{"formula": "CoSi(001) slab", "sg": "P2_1/c", "case": "NSP calculation", "xc": "DFT-r2SCAN", "surface energy [J/m²]": 1.98}
{"formula": "CsNbN2(110) slab", "sg": "Fd-3m", "xc": "DFT-r2SCAN", "surface energy [J/m²]": 1.30}
{"formula": "PtHg(10-13) slab", "sg": "P6/mmm", "xc": "DFT-r2SCAN", "surface energy [J/m²]": 1.03}
{"formula": "CoAuO2(21-30) slab", "sg": "P6_3/mmc", "case": "NSP calculation", "xc": "DFT-r2SCAN", "surface energy [J/m²]": 1.58}
{"formula": "CaCo3O6(001) slab", "sg": "Cmcm", "xc": "DFT-r2SCAN", "surface energy [J/m²]": 1.18}
{"formula": "MgZn2Se3(010) slab", "sg": "Cmc2_1", "xc": "DFT-r2SCAN", "surface energy [J/m²]": 0.41}
{"formula": "CaMgAg2Bi2(10-1) slab", "sg": "P2_1/m", "xc": "r²SCAN+rVV10", "surface energy [J/m²]": 0.66}
{"formula": "cubic BaZrO3", "sg": "Pm-3m", "case": "(100) surface", "xc": "DFT-r2SCAN", "surface energy [J/m²]": 1.18}
{"formula": "Hf2ZrTaFe8(11-20) slab", "sg": "P3m1", "xc": "DFT-r2SCAN", "surface energy [J/m²]": 2.67}
{"formula": "ZnPdF6", "sg": "R-3", "case": "(01-15) surface", "xc": "DFT-r2SCAN", "surface energy [J/m²]": 0.61}
{"formula": "Ru2WO6(100) slab", "sg": "P-42_1m", "xc": "DFT-r2SCAN", "surface energy [J/m²]": 1.06}
{"formula": "Li2BaSn(001) slab", "sg": "Pmmn", "xc": "DFT-r2SCAN", "surface energy [J/m²]": 0.65}
{"formula": "CuGaAs2Se2(001) slab", "sg": "Cm", "xc": "DFT-r2SCAN", "remark": "may be polar", "surface energy [J/m²]": 0.30}
{"formula": "RbK2LiGe2Si2(210) slab", "sg": "Pmmn", "xc": "DFT-r2SCAN", "remark": "may be polar", "surface energy [J/m²]": 0.35}
{"formula": "Sc3HfIrPt3BiSb3", "sg": "R3m", "case": "(02-21) surface", "xc": "DFT-PBEsol", "remark": "may be polar", "surface energy [J/m²]": 1.53}
{"formula": "Sr3LaMo3O12(001) slab", "sg": "P-1", "xc": "r²SCAN+U", "surface energy [J/m²]": 0.57}